Computed values

PET-OMAD-S+D3(BJ) (machine-learned potential) gives MgZn3S3Te [P3m1, trigonal] a bulk modulus of 65 GPa.